* NiSbSc (F-43m, no. 216), same cell size and shape as LuNiSb: GGA-PBEsol calculated minimum direct band gap 1.166 eV
* HgGeO3 (R32), -1% biaxial strain in the (0001) plane: LAK (remark: doubtful: the gap is so narrow that the bands may be crossed or inverted) calculated minimum direct band gap 0.290 eV